First-principles data

GeO in P2_13 was studied in PET-OMat-S (machine-learned potential), where its Tr(κ_L)/3 at 300 K equals 5.392 W/m-K and its average lattice thermal conductivity of the isotopically pure crystal at 300 K equals 5.475 W/m-K.

Mg2Cd3ZnO6 in C2 was studied in GGA-PBEsol, where its length of lattice vector a equals 8.252 Å, its length of lattice vector b equals 8.349 Å, its c equals 5.891 Å, its density equals 4.479 g/cc, its mean nearest-neighbour distance equals 2.023 Å and its ∠(a, c) of the conventional cell equals 91.25 deg.

Within r²SCAN, La3ZnAl3Si2 in P-62m is found to have a density of states within about 0.2 eV of the Fermi energy of 0.350 states/eV per atom.

Within r²SCAN, BaMgGa3 in I-4m2 is found to have a length of lattice vector a of 4.544 Å, a c of 11.46 Å, a density of 5.202 g/cc and a mean nearest-neighbour distance of 2.845 Å.

Ag4SnSb in P4/mmm was studied in PET-OMat-S (machine-learned potential), where its ΔH_f equals 0.04 eV/atom.

HfTi5N6 in P-6m2 was studied in GGA-PBEsol, where its density of states within about 0.4 eV of the Fermi energy equals 0.357 states/eV per atom, its G_H equals 153.5 GPa, its Hill Young's modulus E_H equals 391.1 GPa, its elastic constant C11 equals 558.2 GPa, its elastic constant C12 equals 159.9 GPa and its elastic constant C13 equals 132.0 GPa.

Within GGA-PBEsol, Li2Sr2PAs in P-6m2 is found to have a B_0 of 45 GPa.

Within r²SCAN, Ga2S2Te in I4_1md is found to have an elastic constant C33 of 55.40 GPa, an elastic constant C44 of 24.75 GPa, a ν_H of 0.201, a longitudinal wave speed c_L in a polycrystal of 3.796 km s⁻¹, a v_t (polycrystal) of 2.321 km s⁻¹ and a θ_D from elastic constants of 257.6 K.